Computed values

With HSE06, we obtain for MnPd₂ (Immm, orthorhombic) (remark: not the ground state) a formation energy of -0.6 eV/atom.
With r²SCAN+rVV10, we obtain for TaRuAs (F-43m) a formation energy of -0.5 eV/atom.
Calculations on ordered In₀.₂Ga₀.₈P₀.₈Sb₀.₂ (R3m, rhombohedral) with r²SCAN+D4+SOC (remark: doubtful: it includes the strain energy of another functional's geometry) yield a formation energy of -0.4 eV/atom.
With r2SCAN, we obtain for Mo₆Sn₂O (P3̄m1, trigonal) a formation energy of 0.0 eV/atom.